PBEsol (partly with r2SCAN force constants) + T-matrix and Boltzmann transport predicts that interstitial Al in β-Ga2O3 (C2/m) (charge +3, no free-carrier scattering, averaged over directions) (remark: the same calculation in r2SCAN missed its lab check on dopants that give free carriers; the defect's scattering is probably a little low) has a threshold defect concentration (lowering the lattice thermal conductivity at 300 K by 10%) of 1.7e+19 cm⁻³ and a threshold defect concentration (lowering the lattice thermal conductivity at 300 K by 50%) of 2.8e+20 cm⁻³.